Calculated properties

With Meep, on r²SCAN, we obtain for Ti<sub>6</sub>VIr<sub>5</sub> (Cmmm) a wire-grid PER at 248 nm of 32.1 dB and a wire-grid transmittance T at λ = 248 nm of 54 %. With HSE06 hybrid DFT, we obtain for BaMgSi (Pnma) a calculated bandgap of 0.41 eV. With r²SCAN+rVV10, we obtain for Bi<sub>2</sub>Sn<sub>3</sub>Te<sub>6</sub> (R-3m) a volumetric mass density of 6.97 g/cc, an energy relative to the most stable decomposition products of 0 meV per atom and an atomization energy per atom of 3.02 eV per atom. With r²SCAN+rVV10, we obtain for the (011) facet of SrGa<sub>2</sub>S<sub>4</sub> (strontium thiogallate) (Cccm) an ionization energy of 6.67 eV. With r2SCAN meta-GGA, we obtain for MgZnTeSe (Pca2<sub>1</sub>) a V/N of 27.6 Å3/atom. Calculations on AgHg<sub>2</sub>AlS<sub>4</sub> (I-42m) with an optimally tuned hybrid (PBE-based, with a spin-orbit correction) yield a calculated difference between the minimum direct gap and the fundamental gap with the optimally tuned hybrid functional of 0.01 eV. With r²SCAN+rVV10, we obtain for HfCuGa (P63/mmc) a net spin moment of 0.00 μ_B/atom. Calculations on FeSiB (Cmcm) with r²SCAN, from the optical spectrum yield an ω<sub>p</sub>,intra of 5.51 eV. With HSE06 hybrid DFT, we obtain for Sm3GaO6 (Cmc21) (remark: 4f levels left out) a calculated bandgap of 5.31 eV. With r²SCAN+rVV10, we obtain for the (102) facet of Ta<sub>2</sub>Cr (I4/mmm) a work function φ of 4.36 eV. Calculations on SrW2O6 (Pnma) with r²SCANh yield a calculated bandgap of 0.00 eV. With r²SCAN0, we obtain for Ba<sub>2</sub>Si<sub>3</sub>O<sub>8</sub> (dibarium trisilicate) (P2<sub>1</sub>/c) a net spin moment of 0.00 μ_B/atom. With DFT (PBEsol), we obtain for Co<sub>2</sub>Ge (dicobalt germanide) (Pnma) a V/N of 11.1 Å3/atom. With r²SCAN, with a whole hole, we obtain for BaSrZr2O6 (I4mm) (element: O, hole: whole) an O K-edge energy at the first inflection point (full core hole) of 532.4 eV, an O K-edge first-peak energy with a full core hole of 532.8 eV, a X-ray absorption cross section at the first maximum of the oxygen K edge in the full-core-hole approximation of 1.257 Mb and a position of the most intense feature in the oxygen K-edge spectrum calculated with a full 1s hole of 532.8 eV. With linear response in r²SCAN, we obtain for ZrZnGa<sub>2</sub> (P4/mmm) a λ<sub>e</sub>-ph of 0.23. Calculations on Ca<sub>4</sub>Cd<sub>3</sub>Pb (I4/mmm) with r2SCAN meta-GGA yield a net spin moment of 0.00 μ_B/atom. With Boltzmann equation in r²SCAN, we obtain for SmGd<sub>3</sub>Al<sub>4</sub>O<sub>12</sub> (Pm) an off-diagonal share of the lattice thermal conductivity at 300 K from r2SCAN Boltzmann transport of 7.32 % and a mean fractional phonon linewidth ⟨Γ/ω⟩ at T = 300 K from r²SCAN of 1.9 %. With isotropic Eliashberg theory in r²SCAN, we obtain for YMg4Pd (Pmma) a superconducting critical temperature T<sub>c</sub> from the isotropic Eliashberg equations of 0.0 K. With r2SCAN meta-GGA, we obtain for the (221) surface of Fe3Pd5 (Cmmm) a work function φ of 4.72 eV. With r2SCAN meta-GGA, we obtain for the (110) facet of β-europium orthosilicate a surface energy of 0.84 J m-2. With r2SCAN meta-GGA, we obtain for LaGeSi (Imma) a V/N of 22.9 Å3/atom. Calculations on Hf<sub>2</sub>(CN<sub>2</sub>)N<sub>2</sub> (P-3m1) with r2SCAN meta-GGA yield a V/N of 12.3 Å3/atom. With r2SCAN meta-GGA, we obtain for stannite copper zinc silicon sulfide a lattice contribution to the thermal conductivity along a at 300 K (Boltzmann transport, r2SCAN functional) of 7.82 W/m·K, a b-axis lattice thermal conductivity at 300 K from the Boltzmann transport equation with r2SCAN of 7.82 W/m·K, a lattice thermal conductivity along the c axis at 300 K (BTE, r2SCAN) of 7.61 W/m·K, a Λ at κ<sub>cum</sub>/κ<sub>L</sub> = 0.5 (r2SCAN phonon BTE, 300 K) of 194.6 nm, an average LTC at 300 K excluding isotope scattering, from r2SCAN Boltzmann transport calculations of 7.83 W/m·K and a four-phonon contribution to the total scattering rate of heat-carrying phonons at 300 K (r2SCAN) of 13.4 %. Calculations on the (110) facet of In<sub>2</sub>Te<sub>2</sub>S (Cc) with r²SCAN+rVV10 (remark: may be polar) yield a surface energy of 0.51 J m-2. Calculations on RbAuS3 (C2/c) with r²SCANh yield a net spin moment of 0.00 μ_B/atom. Calculations on ordered Mg<sub>0.8</sub>Cd<sub>0.2</sub>S (R3m) with HSE06 hybrid DFT yield a calculated bandgap of 3.38 eV. Calculations on Hf3GeO8 (I-42m) with r2SCAN meta-GGA yield a high-frequency dielectric constant of 4.52, a frequency of the lowest-lying optical mode of 89 cm-1 and a wavenumber of the highest vibrational mode at the Brillouin zone center with TO–LO splitting of 795 cm-1. Calculations on Th4Rh12Ga (Im-3m) with r2SCAN meta-GGA yield a volumetric mass density of 12.53 g/cc, an energy relative to the most stable decomposition products of -9 meV per atom, an atomization energy per atom of 6.16 eV per atom and a DOS at E<sub>F</sub> of 1.02 per eV per atom. With r2SCAN meta-GGA, we obtain for the (10-11) facet of CaZn<sub>2</sub>F<sub>6</sub> (P-31m) a surface energy of 0.56 J m-2. With HSE06 hybrid DFT, we obtain for MgAs<sub>2</sub>O<sub>6</sub> (P-31m) a calculated bandgap of 5.29 eV. Calculations on Hf<sub>8</sub>C<sub>4</sub>N<sub>3</sub> (C2/m) with r²SCAN, from the optical spectrum yield an ω<sub>p</sub>,intra of 3.78 eV. Calculations on TlHfTe<sub>2</sub> (P-3m1) with r²SCAN+rVV10 yield a bulk modulus K of 41 GPa.